First-principles data

tetragonal PbBe2Ge2 [No. 129], uniaxial [100] strain of +4.5%, laterally clamped | DFT-LDA (remark: doubtful: the k-mesh, or the interpolation on it, may be too coarse) | DOS within ~0.2 eV of EF 0.250 states/eV per atom
tetragonal BaSrTiRuO6 [No. 99] | GGA-PBE | DOS within ~0.2 eV of EF 0.388 states/eV per atom
tetragonal WVO4 [No. 119], at p = 5 GPa | rSCAN | DOS within ~0.2 eV of EF 0.315 states/eV per atom
body-centered cubic columbium | GGA-PBE | DOS within ~0.2 eV of EF 1.548 states/eV per atom | ⟨vF⟩ 5.507 10⁵ m/s
cubic MnFeNi6 [No. 225] | GGA-PBEsol | DOS within ~0.2 eV of EF 0.791 states/eV per atom | near-EF spin polarization -28.63 % | maximum atom-resolved spin moment 3.067 Bohr magnetons
alpha-wolfram | GGA-PBEsol | DOS within ~0.2 eV of EF 0.455 states/eV per atom | ⟨vF⟩ 8.165 10⁵ m/s
orthorhombic InGaAsBi [No. 25] | WC (remark: doubtful) | DOS within ~0.2 eV of EF 0.104 states/eV per atom
osbornite (titanium(III) nitride), [110] axis strained uniaxially by +1.5% | GGA-PBEsol | DOS within ~0.2 eV of EF 0.408 states/eV per atom | ⟨vF⟩ 7.213 10⁵ m/s | ΔE vs. the undeformed cell 3.035 meV/atom | σ_uniaxial (tensile > 0) 6.904 GPa